DFT results

| Formula | Symmetry | Method | Result |
|---|---|---|---|
| Y$_{2}$NiIrIn$_{4}$ | Amm2, No. 38 | r2SCAN | (ρλ)_max (worst transport axis) 22.3 ×10⁻¹⁶ Ω m² |
| Ce$_{4}$Si$_{2}$O$_{7}$S$_{3}$ | I4$_{1}$/amd, No. 141 | r2SCAN | theoretical energy band gap 0.59 eV |
| LaBi$_{3}$Ti$_{3}$O$_{12}$ | Pc, No. 7 | r2SCAN | mean net atomic charge of La from Bader analysis 2.17 e; mean net atomic charge of Bi from Bader analysis 1.99 e; mean net atomic charge of Ti from Bader analysis 2.31 e; mean net atomic charge of O from Bader analysis -1.26 e |
| Sr$_{2}$ZnSi$_{3}$ | Fmmm, No. 69 | r2SCAN | modulus of elasticity in shear 48.4 GPa; Young's modulus 115 GPa; Poisson's ratio (μ) 0.19; density ρ 3.89 g/cm³; hydrostatic bulk modulus 60.1 GPa; universal anisotropy index (5G_V/G$_{R}$ + K$_{V}$/K$_{R}$ − 6) 0.23 |